Calculated properties

MoN (molybdenum mononitride) [Pnma], B interstitial defect (B_i), another low site, B next to 3 N, 1.65 Å from the nearest ideal N site by RPBE on rescaled r2SCAN geometries (remark: not checked against measurements) -> relative energy (above r2SCAN's most stable site, which has B next to 1 N, host N displaced off the lattice sites; without zero-point energy) 0.20 eV